DFT results

| crystal | space group | system | method | largest on-site spin moment [μB] |
|---|---|---|---|---|
| PaCl4 | I4_1/amd | (110) facet, 8.8 Å thick film | GGA-PBEsol | 1.210 |
| VS2 | R3m | - | HSE06+D3(BJ) | 1.021 |